Computed values

Compound	System	Theory	Remark	Result
gaseous GeEt2Cl2⁺	doublet, cation of: dichlorodiethylgermane	ωB97X-D3(BJ)	-	minimum Ge–C distance between central atom and ligand 1.935 Å; maximum centre-to-ligand Ge–C distance 2.225 Å; Ge(center)–Cl(ligand) distance 2.091 Å; C-Ge-C bond angle 103 °; smallest angle subtended at germanium by its carbon and chlorine neighbours 102 °; maximum C-Ge-Cl angle 117 °
clean m-ZrO2(-111)	surface Zr atom (bonded to 7 O, and to O of the adsorbate; 1.5 Å below the adsorbate-free surface's top heavy atom) beside reacted H2O2 (split into HO2 (on Zr) and H (on O)), adsorption density 0.75 nm⁻²	r²SCAN+rVV10	other products may be lower	shortest Zr–O bond length 2.06 Å; longest Zr–O bond 2.30 Å; bond length between surface Zr and adsorbate O 2.60 Å